Calculated properties

AlInCTe(112̄0) (space group R3m), d_slab = 7.7 Å
functional: PET-MAD-S 1.6 (machine-learned potential)
surface energy: 0.75 J/m²

ε-Cu3Sn (space group Pmmn), (100) surface, 4.3 Å film
functional: MACE-MPA-0 (machine-learned potential)
surface energy: 0.75 J/m²

fcc aluminum(110), d_slab = 14.2 Å
functional: EAM (force field)
surface energy: 1.04 J/m²
experiment: Al (Fm-3m): mean surface energy 1.1 J/m² (300 K, approximate)

NiPdSi₂(110) (space group Pmm2), d_slab = 6.8 Å
functional: MACE-MPA-0 (machine-learned potential)
surface energy: 0.88 J/m²

AlLaTe₃(100) (space group I4̄m2), d_slab = 8.8 Å
functional: PBE+D3(BJ)
remark: doubtful: it includes the strain energy of another functional's geometry
surface energy: 0.47 J/m²

cubic strontium fluoride(111) (space group Fm3̄m), d_slab = 13.3 Å
functional: PBEsol
surface energy: 0.38 J/m²
experiment: surface energy 0.42 J/m² (single crystal, (111) face, cleavage)

ordered Ge₀.₅Si₀.₅O₂(001) (space group P2₁), d_slab = 21.1 Å
functional: r2SCAN
surface energy: 1.74 J/m²

fcc palladium(110), d_slab = 12.3 Å
functional: PBE
remark: doubtful: it includes the strain energy of another functional's geometry
surface energy: 1.58 J/m²
experiment: Pd (fcc, Fm-3m): mean surface energy 2.1 J/m²